r2SCAN run on Ge4LuZr (Amm2, No. 38) finished: quadrupole coupling size (Zr) = 6.72 MHz, highest NQR line (Zr) = 1.85 MHz
r2SCAN run on AgNb2S4Sn (P-3m1, No. 164) finished: quadrupole coupling size (Nb) = 36.4 MHz, highest NQR line (Nb) = 6.07 MHz
r2SCAN run on Ba2LaPd9 (R-3m, No. 166) finished: quadrupole coupling size (La) = 72.5 MHz, highest NQR line (La) = 15.5 MHz
r2SCAN run on Cu2Li2PuSe4 (C2/m, No. 12) finished: quadrupole coupling size (Cu) = 5.95 MHz, highest NQR line (Cu) = 3.33 MHz
r2SCAN run on B2HfRu5V2 (P4/mbm, No. 127) finished: quadrupole coupling size (V) = 1.79 MHz, highest NQR line (V) = 0.355 MHz, field gradient Vzz (B) = 0.16 ×10²¹ V/m², field gradient's asymmetry (B) = 0.38, quadrupole coupling size (B) = 0.158 MHz, highest NQR line (B) = 0.081 MHz
r2SCAN run on F6Li2Ti (P4_2/mnm, No. 136) finished: quadrupole coupling size (Ti) = 9.22 MHz, highest NQR line (Ti) = 1.89 MHz
r2SCAN run on K2Zn3AlF12 (R-3m) finished: quadrupole coupling size (Zn) = 10.5 MHz, highest NQR line (Zn) = 3.15 MHz, field gradient Vzz (Al) = 0.21 ×10²¹ V/m², field gradient's asymmetry (Al) = 0.00, quadrupole coupling size (Al) = 0.752 MHz, highest NQR line (Al) = 0.226 MHz
r2SCAN run on NiGeP3 (Cc) finished: quadrupole coupling size (Ge) = 32.1 MHz, highest NQR line (Ge) = 5.33 MHz
r2SCAN run on Na2B2Se7 (C2/c) finished: quadrupole coupling size (B) = 0.165 MHz, highest NQR line (B) = 0.084 MHz
r2SCAN+rVV10 run on CrS6Ti2 (C2/m, No. 12) finished: quadrupole coupling size (Ti) = 13.3 MHz, highest NQR line (Ti) = 2.86 MHz
r2SCAN run on AsAu4Ge3Sr2 (P-4m2, No. 115) finished: quadrupole coupling size (As) = 59.3 MHz, highest NQR line (As) = 29.6 MHz
r2SCAN run on ordered Ba0.5Sr0.5SO3 (C2/c, No. 15) finished: quadrupole coupling size (Sr) = 24.4 MHz, highest NQR line (Sr) = 4.06 MHz, field gradient Vzz (S) = -20.7 ×10²¹ V/m², field gradient's asymmetry (S) = 0.08, quadrupole coupling size (S) = 34.7 MHz, highest NQR line (S) = 17.4 MHz
r2SCAN run on AlAu3Mg2 (Cmmm, No. 65) finished: quadrupole coupling size (Al) = 2.41 MHz, highest NQR line (Al) = 0.718 MHz
r2SCAN run on AlAu2MgSc2Zn2 (P-4m2, No. 115) finished: quadrupole coupling size (Zn) = 0.130 MHz, highest NQR line (Zn) = 0.039 MHz, field gradient Vzz (Al) = 0.25 ×10²¹ V/m², field gradient's asymmetry (Al) = 0.00, quadrupole coupling size (Al) = 0.893 MHz, highest NQR line (Al) = 0.268 MHz
r2SCAN run on CuNi2Zr2 (P4/mbm, No. 127) finished: quadrupole coupling size (Ni) = 25.6 MHz, highest NQR line (Ni) = 13.0 MHz, field gradient Vzz (Cu) = 3.07 ×10²¹ V/m², field gradient's asymmetry (Cu) = 0.00, quadrupole coupling size (Cu) = 16.3 MHz, highest NQR line (Cu) = 8.17 MHz
r2SCAN run on MoV2Zr (Immm, No. 71) finished: quadrupole coupling size (V) = 0.591 MHz, highest NQR line (V) = 0.126 MHz, field gradient Vzz (Mo) = -3.96 ×10²¹ V/m², field gradient's asymmetry (Mo) = 0.27, quadrupole coupling size (Mo) = 2.11 MHz, highest NQR line (Mo) = 0.623 MHz
r2SCAN+U run on AsCu2O7V (Cm, No. 8) finished: quadrupole coupling size (V) = 5.37 MHz, highest NQR line (V) = 1.15 MHz, field gradient Vzz (As) = 11.2 ×10²¹ V/m², field gradient's asymmetry (As) = 0.20, quadrupole coupling size (As) = 84.1 MHz, highest NQR line (As) = 42.4 MHz
r2SCAN+rVV10 run on C10H8Br2CuN2 (C2/c, No. 15) finished: quadrupole coupling size (Cu) = 49.1 MHz, highest NQR line (Cu) = 24.5 MHz, field gradient Vzz (Br) = 27.4 ×10²¹ V/m², field gradient's asymmetry (Br) = 0.35, quadrupole coupling size (Br) = 204 MHz, highest NQR line (Br) = 104 MHz
r2SCAN run on Mg2InCr3S8 (R-3m) finished: quadrupole coupling size (In) = 54.5 MHz, highest NQR line (In) = 9.08 MHz, field gradient Vzz (Cr) = 1.39 ×10²¹ V/m², field gradient's asymmetry (Cr) = 0.45, quadrupole coupling size (Cr) = 5.05 MHz, highest NQR line (Cr) = 2.61 MHz
r2SCAN run on Pt6ZnGa (P4/mmm) finished: quadrupole coupling size (Ga) = 0.696 MHz, highest NQR line (Ga) = 0.348 MHz
r2SCAN+rVV10 run on Br2ILa (Cmcm, No. 63) finished: quadrupole coupling size (I) = 402 MHz, highest NQR line (I) = 117 MHz, field gradient Vzz (Br) = -8.52 ×10²¹ V/m², field gradient's asymmetry (Br) = 0.46, quadrupole coupling size (Br) = 63.6 MHz, highest NQR line (Br) = 32.9 MHz
r2SCAN run on Sr2Ta2O7 (Fd-3m) finished: quadrupole coupling size (Ta) = 266 MHz, highest NQR line (Ta) = 56.9 MHz
r2SCAN run on Ag2BInS4 (I-4, No. 82) finished: quadrupole coupling size (B) = 0.016 MHz, highest NQR line (B) = 0.008 MHz, field gradient Vzz (S) = 9.79 ×10²¹ V/m², field gradient's asymmetry (S) = 0.88, quadrupole coupling size (S) = 16.4 MHz, highest NQR line (S) = 9.22 MHz
r2SCAN+rVV10 run on ClGaHg2 (P2_1/m, No. 11) finished: quadrupole coupling size (Cl) = 3.31 MHz, highest NQR line (Cl) = 1.66 MHz
r2SCAN+rVV10 run on CsNdS2 (P6_3/mmc, No. 194) finished: quadrupole coupling size (S) = 0.027 MHz, highest NQR line (S) = 0.014 MHz
r2SCAN run on AsBiPd3 (Immm, No. 71) finished: quadrupole coupling size (As) = 7.44 MHz, highest NQR line (As) = 3.89 MHz
r2SCAN run on ordered Cs0.5Rb0.125K0.375F (R-3m, No. 166) finished: quadrupole coupling size (K) = 1.98 MHz, highest NQR line (K) = 1.01 MHz
r2SCAN+rVV10 run on Au2BaS2 (I4_1/amd, No. 141) finished: quadrupole coupling size (S) = 15.5 MHz, highest NQR line (S) = 7.76 MHz
r2SCAN run on Fe3Ge4Mg2 (Fmmm, No. 69) finished: quadrupole coupling size (Ge) = 49.9 MHz, highest NQR line (Ge) = 8.29 MHz
r2SCAN run on CuS3ScSn (P2_1/m, No. 11) finished: quadrupole coupling size (Sc) = 8.94 MHz, highest NQR line (Sc) = 1.87 MHz, field gradient Vzz (Sn) = 3.18 ×10²¹ V/m², field gradient's asymmetry (Sn) = 0.08
r2SCAN+U run on CoF8GaLi2 (Cmmm, No. 65) finished: quadrupole coupling size (Co) = 135 MHz, highest NQR line (Co) = 28.8 MHz, field gradient Vzz (Ga) = -7.37 ×10²¹ V/m², field gradient's asymmetry (Ga) = 0.65, quadrupole coupling size (Ga) = 30.5 MHz, highest NQR line (Ga) = 16.3 MHz
r2SCAN run on PdPrSb (P6_3/mmc, No. 194) finished: quadrupole coupling size (Sb) = 103 MHz, highest NQR line (Sb) = 31.0 MHz